Formula	Space group	Theory	Result	experiment
Ca3Cu2Al7	R-3m	r2SCAN	D_calc 3.17 g/cc; decomposition energy (negative if stable) 4 meV per atom; cohesive energy 3.62 eV per atom; density of states at the Fermi energy 0.36 per eV per atom	-
Na2Au3Ge	R-3m	r2SCAN	D_calc 9.99 g/cc; decomposition energy (negative if stable) 39 meV per atom; cohesive energy 3.04 eV per atom; density of states at the Fermi energy 0.25 per eV per atom	-
Tl2PdBr2Cl2	Cmmm, orthorhombic	r2SCAN+rVV10	D_calc 5.68 g/cc; decomposition energy (negative if stable) 10 meV per atom; cohesive energy 2.97 eV per atom	-
CuIn2	Fm-3m, cubic	PBEsol	D_calc 7.94 g/cc; density of states at the Fermi energy 0.33 per eV per atom	-
Pd5InS	P4/mmm, tetragonal	r2SCAN	D_calc 10.19 g/cc; decomposition energy (negative if stable) 13 meV per atom; cohesive energy 4.11 eV per atom; density of states at the Fermi energy 0.45 per eV per atom	-
orthorhombic calcium fluoride	-	r2SCAN	D_calc 3.52 g/cc; decomposition energy (negative if stable) 35 meV per atom; cohesive energy 5.49 eV per atom	CaF2 (CaF2 type, Fm-3m): density 3.18 g/cm³; CaF2 (Fm-3m): cohesive energy 1548 kJ/mol
BaAuGe	P213	r2SCAN	D_calc 8.09 g/cc; decomposition energy (negative if stable) 32 meV per atom; cohesive energy 3.84 eV per atom; density of states at the Fermi energy 0.29 per eV per atom	-
CdH (cadmium monohydride)	Fm-3m, cubic	r2SCAN	D_calc 6.92 g/cc; decomposition energy (negative if stable) 625 meV per atom; cohesive energy 1.08 eV per atom; density of states at the Fermi energy 0.40 per eV per atom	-